First-principles data

CaPdAg (space group Imma) was studied in optPBE-vdW (remark: doubtful: it includes the strain energy of another functional's geometry), where its E_f equals -0.5 eV atom⁻¹.
Within PET-MAD-S 1.6 (machine-learned potential), AlTi2HfB (space group No. 123) is found to have an E_f of -0.4 eV atom⁻¹.
Within r2SCAN+rVV10, SnAu3NiAg (space group No. 160) is found to have an E_f of 0.1 eV atom⁻¹.
AgRbSiF6 (space group No. 149) was studied in PET-MAD-S 1.6 (machine-learned potential), where its E_f equals -2.9 eV atom⁻¹.
Rb3SbF6 (space group No. 146) was studied in PBEsol, where its E_f equals -2.6 eV atom⁻¹.
AlGa4InAs6 (space group No. 156) was studied in r2SCAN, where its E_f equals -0.4 eV atom⁻¹.
Within optB88-vdW, Cd6S5Se (space group No. 157) (remark: doubtful: it includes the strain energy of another functional's geometry) is found to have an E_f of -0.7 eV atom⁻¹.
Cs2MgI3Cl (space group Immm) was studied in HSE06, where its E_f equals -1.7 eV atom⁻¹.